Calculated properties

## Si(001) surface with 3 added Ge (configuration 434241)
PBEsol results
E − E<sub>start</sub>: -0.74 eV

## SiC: 4H-SiC with 1 B and 1 N added, and 1 C removed, structure fa1d60
r2SCAN results
E − E<sub>start</sub>: -2.95 eV

## TiN: the TiN(001) surface with 2 Cl and 1 H added, and 1 Ti removed, structure 587a40
PBEsol results
E − E<sub>start</sub>: -0.26 eV

## HfO2: polar orthorhombic HfO2 with 1 N, 1 Ti and 1 H added, and 1 Hf and 2 O removed, in charge state +2, structure 110c19
PBEsol results
E − E<sub>start</sub>: -0.74 eV